rev-vdW-DF2 gives the reaction Ru(Cp)* + O* → Ru* + cyclo[CH(O)CHCHCHCH]* on Ru(0001) (remark: this method missed its lab check; the saddle is only one stage's, and another may be higher; DFT didn't follow the whole path) an energy barrier measured from the isolated adsorbed reactants of 2.38 eV.

ωB97X-D3(BJ) predicts that the transition state for MoO2Br2 + SiH(OSiH3)3 → MoH(O)2Br + SiBr(OSiH3)3 in the gas phase (singlet path; second reactant: a molecular model of a hydride; surface modeled: silica) has a r(Mo–Br) for the bond being broken of 2.58 angstrom, a Mayer bond order of the scissile molybdenum–bromine bond of 0.70, a r(Si–H) for the bond being broken of 1.68 angstrom, a Mayer bond order of the scissile silicon–hydrogen bond of 0.36, a distance between the Mo and H atoms of the bond being made of 1.78 angstrom and a Mayer bond index for the forming Mo-H bond of 0.48.

r2SCAN ΔSCF on r2SCAN+rVV10 geometries gives a surface O atom (bonded to Ir, and to C and Al of the adsorbate; 0.9 Å above the adsorbate-free surface's top heavy atom) beside reacted AlMe2(OiPr) (split into C4H10AlO (on Ir and O) and CH3 (on O)) on (2×2) phase of fcc-site O on Ir(111) at 1/4 ML coverage (coverage 0.98 per nm²) (remark: its lab check passed, but had no case like this; other products may be lower) an EB(O 1s) (EF = 0, calibrated to one experimental line) of 531.10 eV.

ωB97M-V//ωB97X-D3(BJ) gives gaseous AgI (name: silver monoiodide) a change in cation energy upon geometry optimization from the neutral structure of -0.07 eV and an anion energy change on optimisation from the neutral molecule's geometry of -0.12 eV.

rev-vdW-DF2 predicts that CH4 adsorbed on Si-terminated tetragonal MoSi2(112) precovered with 14.5 O per nm² (1.24 nm² cell) (remark: the surface itself rearranges; the layer has a lower arrangement that the search missed; may include a further rebuilding of the surface) has a C–H bond distance in the adsorbate of 1.10 angstrom.

HSE06 on r2SCAN geometries predicts that an O atom (bonded to 1 In, 1 Ga and 1 Zn; to 2 In, 1 Ga and 1 Zn without the defect; 2.04 Å from the defect) at an O vacancy (charge +2; the missing O was bonded to 3 In and 1 Ga; nearest metals Ga at 2.1 Å, In at 2.3 Å, In at 2.4 Å, In at 2.8 Å and Zn at 2.9 Å) in amorphous In-Ga-Zn oxide (In:Ga:Zn = 3:2:1) (remark: such values missed their lab check; a learned potential made the glass; includes a lasting rearrangement of the glass) has a NQCC C_Q for ¹⁷O of 5.05 MHz.

r2SCAN+rVV10 predicts that the reaction Si-O + H2 → Si-H + H-O of one molecule with one Si-O bond in amorphous silicon oxycarbide with 9% C and no H (modelled as Si42C10O64) (at one 1.61 Å bond picked as typical, with the attacked Si bonded to 4 O, and the leaving O to 2 Si at an angle of 121° to the bond) (remark: this method missed its lab check on reaction energies; the glass is a bond-switching model; the attacked bond doesn't fully break) has a reaction free energy (25 °C, 1 bar of each gas) of 2.20 eV, a reaction free energy (400 °C, 1 bar of each gas) of 2.68 eV and a reaction free energy (900 °C, 1 bar of each gas) of 3.33 eV.

r2SCAN-D4//ωB97X-D3(BJ) gives the gas-phase ion-pair formation e⁻ + Ga(OiPr)2 → Ga(OiPr)⁺ + OiPr⁻ + e⁻ (remark: not checked against measurements) a reaction threshold energy from thermochemistry at 0 K of 8.63 eV.

r2SCAN+rVV10 gives Pca2₁ Hf0.5Zr0.5O2 with 6.25% La on cation sites, compensated by vacancies on 1.56% of O sites ((001) film at +1% biaxial strain, one quasi-random Hf15Zr15La2O63 cell, uniform polarization reversal through the tetragonal structure) (remark: this method missed its lab check; the tetragonal structure is no minimum here, so the path may pass by others; real films switch at far lower fields) a theoretical intrinsic coercivity from the steepest slope of the polarization-reversal path, forward of 10.5 MV/cm and an intrinsic coercive field from max. dE/dP along the path, backward switching of 6.3 MV/cm.

a collision-limit estimate on r2SCAN-D4//PBE0-D3(BJ) predicts that the gas-phase reaction InHBr2 → InHBr + Br (remark: not checked against measurements) has a log10 of the upper-bound first-order rate constant (s⁻¹) in the high-pressure limit at 200 °C of -19.4, a log10 of the upper-bound first-order rate constant (s⁻¹) in the high-pressure limit at 300 °C of -13.1 and a log10 of the upper-bound first-order rate constant (s⁻¹) in the high-pressure limit at 400 °C of -8.7.

r2SCAN+rVV10 gives tetragonal (P42/nmc) Hf0.5Zr0.5O2 with Y on 12.5% of the cation sites and compensating vacancies on 3.12% of the O sites (stress-free, one quasi-random Hf14Zr14Y4O62 cell) a volume per cation of 33.60 Å^3.

PBE0-D3(BJ) predicts that the gas-phase reaction Al(CH3CH(CH2)CH3)2(dmap) → AlH(CH3CH(CH2)CH3)(dmap) + CH3C(CH2)CH3 (dmap: 1-dimethylamino-2-propoxide) has a magnitude of the imaginary frequency at the transition state of 624 cm⁻¹, a C-H separation at the saddle point for the dissociating bond of 1.599 angstrom, an Al-C separation at the saddle point for the dissociating bond of 2.158 angstrom and an Al···H distance in the TS geometry (bond making) of 1.70 angstrom.

r2SCAN gives a Ga atom (with a share of the trapped electrons; neighbours O at 1.86, 1.89 and 1.90 Å; nearest metal In at 2.64 Å; 2.92 Å from the defect) at an O vacancy holding one H (charge -1; as H on metal; the missing O was bonded to 2 In and 1 Ga; nearest metals In at 1.8 Å, In at 2.2 Å, Ga at 2.9 Å, Ga at 3.2 Å and Ga at 3.2 Å) in amorphous ternary oxide containing indium and gallium in a mole ratio of 2 to 1 (remark: such values missed their lab check; a learned potential made the glass; it may ionize in a larger cell; metals trap two of the electrons, and in HSE06 such forms are almost never as stable as charge +1) a NQCC C_Q for Ga-71 of -8.4 MHz and a quadrupolar asymmetry parameter ηQ of 0.49.

LAK predicts that 9R lithium (remark: not checked against measurements) has a Fermi surface area (both spin channels included) of 30.9 Å⁻², an average carrier speed at the Fermi level of 9.49 ×10⁵ m/s and a density of states at the Fermi level of 0.456 states/(eV atom).

rev-vdW-DF2//r2SCAN+rVV10 predicts that an inhibitor layer of FC6H4NH2 (bound by FC6H4NH2 → C6H5NF* + ½ H2) on clean Mo(110) (1.54 nm² cell) (remark: r2SCAN+rVV10 missed its lab check on layers' densities and losses) has a ΔE per molecule added, θ = 0 → 0.7 nm⁻² of -2.87 eV, a ΔE per molecule added, θ = 0.7 → 1.3 nm⁻² of -2.69 eV and a ΔE per molecule added, θ = 1.3 → 2 nm⁻² of -2.69 eV.

HSE06 gives defect complex of an oxygen vacancy and an added nitrogen atom near the a-Al2O3/a-InGaZnO4 heterointerface (2.5 Å into the amorphous InGaZnO4 from interface 2) (remark: one site in one model) a net spin moment of the cell at charge +3 of 2 Bohr magnetons, a shortest interatomic distance from the N atom to a bonded neighbour, O, charge state +3 of 1.214 angstrom, an IAO atomic charge of N for the defect in charge state +3 of -0.15 e and a Hirshfeld spin moment of the N atom carrying the most spin, charge state +3 of 0.88 Bohr magnetons.

PBE0-D3(BJ) on r2SCAN+rVV10 geometries predicts that the reaction Al-O + NH3 → Al-NH2 + H-O of one molecule with one Al-O bond in Zr2Al2O7 in non-crystalline form (at the bond with the lowest transition state found) (remark: barely checked against measurements; a learned potential made the glass; probably about 0.2 eV too low, to judge by coupled cluster on molecules; the search is unsure in glasses with a metal; the attacked bond doesn't fully break) has an energy barrier relative to the most stable pre-reaction complex at the bond of 1.29 eV.

r2SCAN on r2SCAN+rVV10 geometries predicts that an F atom (bonded to W; F-W 1.90 Å) of intact adsorbed WF6 on bare C54-TiSi2(001) (coverage 0.64 per nm²) (remark: the thin slab distorts; the surface is metastable, as it has a lower form; at best metastable, as a reacted form is lower) has a Q_Bader of F (ground state) of -0.63 e, a q_Bader(F) with the core hole (hole charge included) of 0.02 e and an adsorbate Bader electron gain in the core-hole state (overstates charge transfer) of 0.84.

PBEsol gives interstitial C at the Σ9 (221)[1-10] symmetric tilt grain boundary in fluorite CoSi2 (one solute atom per 1.27 nm²) (remark: not checked against measurements) a Rice-Wang strengthening energy per solute atom (positive = strengthening, negative = embrittling), solute left at its as-cleaved site of 0.45 eV.

r2SCAN predicts that an In atom (neighbours O at 2.05, 2.09, 2.10, 2.13 and 2.54 Å; nearest metal Ga at 3.08 Å; 5.06 Å from the defect) at an O vacancy (charge +1; the missing O was bonded to 3 Ga; nearest metals Ga at 2.0 Å, Ga at 2.1 Å, Ga at 2.4 Å, Ga at 2.8 Å and Ga at 3.3 Å) in amorphous ternary oxide containing indium and gallium in a mole ratio of 1 to 2 (remark: a learned potential made the glass; this form is never the stable one in HSE06) has a l = 0 component of the spin population in the atom's PAW augmentation sphere of 0.008 electrons, a l = 1 projected spin population in the atom's PAW augmentation sphere of 0.004 electrons and a spin-up minus spin-down d occupation in the atom's PAW sphere of 0.001 electrons.

transition-state theory on optB88-vdW//r2SCAN+rVV10 gives the reaction O-H* + PH3 → O-PH2* + H2 on amorphous Si2N2O functionalized with NH2 at 1.7/nm², OH at 3.4/nm² and NH at 3.4/nm² (1.18 nm² cell, gas at 10 Pa) (remark: r2SCAN+rVV10 missed its lab check on sticking probabilities; its edge-sharing tetrahedra may be unusually reactive; one patch of a glass that a learned potential made; the slab has a lower form; with estimated vibrations) a lg(k/s⁻¹) for the reaction starting from the adsorbed state, 250 °C of -13.6.

HSE06 on r2SCAN geometries gives an O atom (neighbours Zn at 1.94 Å (which has 5 O), Zn at 1.99 Å (4 O), Ga at 2.11 Å (6 O), In at 2.15 Å (5 O); 2.35 Å from the defect) with the most spin in its sphere at interstitial H (charge 0; as H on metal; nearest metals Zn at 1.7 Å, Zn at 1.7 Å, Ga at 2.7 Å, Zn at 3.1 Å and In at 3.2 Å) in amorphous 1:1:2 indium-gallium-zinc oxide (remark: a learned potential made the glass; the structure isn't a minimum in HSE06; this form is never the stable one in HSE06) a ¹⁷O isotropic hfcc of -41.0 MHz, a ¹⁷O hyperfine tensor eigenvalue closest to zero of -5.0 MHz, an intermediate-magnitude principal component of the oxygen-17 hyperfine interaction of -6.0 MHz and a ¹⁷O hyperfine tensor eigenvalue of greatest magnitude of -112 MHz.

r2SCAN with HSE06 band edges gives a Ni_Al center in monoclinic ScAl7N8 (#8) (an ordered alloy, on the 2a site with 4 N neighbours at a mean 1.91 Å, in the growth that favours it most, with chemical potentials relative to the elements of 0 eV for Ni and -2.23 eV for Al) (remark: the host itself is unstable; the chemical potentials are unsure; an unsure finite-size correction; not checked against measurements) an energy of formation for net charge +3 with the electron chemical potential at the VBM of 1.64 eV and an energy of formation for net charge -3 with the electron chemical potential at the VBM of 14.87 eV.

RPA+rSE@PBEsol//r2SCAN+rVV10 gives HNMe2 adsorbed on Si0.5Ge0.5(100)-(2×1), with one H on each dimer atom (coverage 0.82 per nm², intact) (remark: not checked against measurements; one random arrangement of the alloy) an adsorption energy, defined as E(adsorbate/surface) − E(surface) − E(free adsorbate) of -0.35 eV.